Simulation summary

- inverse spinel MgIn2S4 (Imma): DD-RSH-CAM with spin-orbit coupling computed smallest vertical gap relative to the band gap Eg, both from DD-RSH-CAM 0.00 eV
- PbZrO4 (I41/a): DD-RSH-CAM with spin-orbit coupling computed smallest vertical gap relative to the band gap Eg, both from DD-RSH-CAM 0.00 eV
- Zn2SiS4 (I-42m): DD-RSH-CAM with spin-orbit coupling computed smallest vertical gap relative to the band gap Eg, both from DD-RSH-CAM 0.26 eV
- LaBO3 (Pnma): DD-RSH-CAM with spin-orbit coupling computed smallest vertical gap relative to the band gap Eg, both from DD-RSH-CAM 0.00 eV
- RbNaTa2O6 (Amm2): DD-RSH-CAM with spin-orbit coupling computed smallest vertical gap relative to the band gap Eg, both from DD-RSH-CAM 0.31 eV
- InNbO4 (C2/m): DD-RSH-CAM with spin-orbit coupling computed smallest vertical gap relative to the band gap Eg, both from DD-RSH-CAM 0.33 eV
- YSbSe3 (Pnma): DD-RSH-CAM with spin-orbit coupling computed smallest vertical gap relative to the band gap Eg, both from DD-RSH-CAM 0.00 eV
- MgSnAsP (I212121): DD-RSH-CAM with spin-orbit coupling computed smallest vertical gap relative to the band gap Eg, both from DD-RSH-CAM 0.00 eV
- β-SnWO4: DD-RSH-CAM with spin-orbit coupling computed smallest vertical gap relative to the band gap Eg, both from DD-RSH-CAM 0.00 eV
- Ga2Ge4O11 (P-1): DD-RSH-CAM with spin-orbit coupling computed smallest vertical gap relative to the band gap Eg, both from DD-RSH-CAM 0.00 eV
- Ag2CdSiS4 (I-42m): DD-RSH-CAM with spin-orbit coupling computed smallest vertical gap relative to the band gap Eg, both from DD-RSH-CAM 0.17 eV
- LaAl3Br12 (P3121): DD-RSH-CAM with spin-orbit coupling computed smallest vertical gap relative to the band gap Eg, both from DD-RSH-CAM 0.00 eV